Calculated properties

Q: What does band alignment (HSE06, as a correction to r²SCAN+rVV10) give for the (01-11) surface of Cs3K(TeO3)2 (P-3) (against: Si) (remark: about 0.6 eV more on a face of like energy)?
A: The hole barrier height from Si (HSE06, most stable facet) is -0.60 eV and the lowest barrier to carrier injection from silicon with the HSE06 hybrid functional is -0.60 eV.

Q: What does optB86b-vdW give for NbI2 (I-4m2, No. 119)?
A: The theoretical Eg is 0.00 eV.

Task: estimate the r²SCAN+rVV10 result for Cs7AsTe2 (P21/m, No. 11).
Answer: volume per atom 51.0 Å3/atom

Task: estimate the r²SCAN+rVV10 result for ordered HgTe0.5Se0.5 (Pmn21, No. 31).
Answer: formation energy from the elements -0.14 eV/atom

Q: What does DFT-r2SCAN give for W5ReSi12 (Cmme, No. 67)?
A: The formation energy from the elements is -0.30 eV/atom.

Q: What does DFT-r2SCAN give for orthorhombic ZnTa2O6(211) surface?
A: The specific surface energy is 1.12 J/m2.

Q: What does DFT-r2SCAN give for HfPt5Si (P4/mmm, No. 123)?
A: The calculated density is 17.60 g/cm3, the cohesive energy (E_coh) is 6.49 eV/atom and the density of states at the Fermi level is 0.171 per eV per atom.

Task: estimate the DFT-r2SCAN result for Ba2La2FeCrTi2O12 (Pm, No. 6) (remark: the magnetic order is undecided).
Answer: largest atom-resolved magnetic moment 3.89 μB, magnetisation μ0M 0.09 T and energy advantage of parallel spin alignment over the best alternative arrangement -21 meV per magnetic atom

Q: What does r²SCAN+rVV10 give for RbBa3Hf3O8F3 (P4/nmm, No. 129)?
A: The conduction-band density of states effective mass is 1.01 mₑ, the density of states effective mass of holes mdh is 3.10 mₑ, the closest approach in energy of the next band to the lowest conduction band in the vicinity of the CBM is 0.00 eV, the electron effective mass in the lightest direction is 0.37 mₑ, the abs(Ec↑ − Ec↓) is 0.00 eV and the splitting between the lowest and next conduction bands at the conduction band minimum is 0.00 eV.

Q: What does r²SCANh give for HgCd15Ge16N32 (P1, No. 1)?
A: The total magnetic moment per atom is 0.00 Bohr magnetons per atom.

Q: What does DFT-r2SCAN give for RuIrZn6 (P-3m1, No. 164)?
A: The calculated density is 10.53 g/cm3, the formation energy with respect to competing phases is 40 meV per atom, the cohesive energy (E_coh) is 2.97 eV/atom and the density of states at the Fermi level is 0.39 per eV per atom.

Task: estimate the DFT-r2SCAN result for CuAl2Sn2As5 (C2, No. 5).
Answer: volume per atom 24.4 Å3/atom

Q: What does DFT-r2SCAN give for Hf5Pt2Cu3In3Sn2 (Cm, No. 8)?
A: The modulus of rigidity is 70 GPa and the elastic modulus (E) is 178 GPa.

Task: estimate the a learned potential, on slabs that it relaxed and DFT didn't result for Sr3NiNb2O9 (P-3c1, No. 165).
Answer: average surface energy of the equilibrium crystal shape from slabs relaxed with a machine-learned potential rather than DFT 1.39 J/m2, percentage area of the dominant form in the equilibrium habit, from slabs optimised with a machine-learned interatomic potential and not DFT 32 %, flatness of the Wulff construction from slabs optimized with a machine-learned interatomic potential and not with DFT 1.1, Wulff shape elongation (MLIP-relaxed slabs, no DFT relaxation) 1 and Wulff shape sphericity (MLIP-relaxed slabs, no DFT relaxation) 0.97

Task: estimate the BEEF-vdW result for Sc2NiGe6 (Cmce, No. 64).
Answer: calculated density 5.99 g/cm3 and density of states at the Fermi level 0.25 per eV per atom

Q: What does r²SCAN+rVV10 give for alpha-SeO2?
A: The bulk modulus is 32 GPa.